First-principles data

Within DFT-LDA, Ni3CoLu2 [R-3m] is found to have a magnetization M of 0.1 μ_B/atom.

Within BEEF-vdW, AuPt3 [P4/mmm] is found to have a cell volume per atom of 17 A^3/atom.

ZnMgO2 [R-3m] (uniaxial strain ∥ [0001]: +1.6%) was studied in DFT-LDA, where its cell volume per atom equals 9 A^3/atom.

Cs3PS3 [R3m] was studied in r2SCAN meta-GGA, where its CBM effective mass equals 0.69 mₑ.

ZnRuNbHf [I4/mmm] was studied in HSE06 hybrid DFT, where its aggregate compressional wave velocity VP equals 4.706 km/s, its polycrystalline shear wave velocity equals 2.244 km/s and its ΘD (elastic) equals 294.4 K.

Within HSE06 hybrid DFT, scheelite-type yttrium orthovanadate (remark: doubtful: it includes the strain energy of another functional's geometry) is found to have a ΔE (vs. I41/amd phase) of 45.56 meV/atom.

Within AM05, NiPt2Ag3Bi6 [R-3] is found to have a cell volume per atom of 23 A^3/atom.

Bi2Pt2Pd [R-3m] (ε_biax = -1% in the (0001) plane) was studied in DFT-LDA, where its cell volume per atom equals 20 A^3/atom.

Within r2SCAN+D3(BJ), IrLiTe2 [R-3m] is found to have a calculated Eg^dir of 1.056 eV.

Within rev-vdW-DF2, AlSiS [R-3m] (ε_biax = -0.75% in the (0001) plane) is found to have a cell volume per atom of 21 A^3/atom.

Y2Ru2Zn [Immm] (+3.6% shear strain between [010] and [100]) was studied in r2SCAN meta-GGA (remark: without LO-TO splitting), where its highest phonon wavenumber at q = 0 (without LO–TO splitting) equals 211 cm⁻¹.

CaZn2AlSi [Imm2] was studied in r2SCAN-L, where its cell volume per atom equals 18 A^3/atom.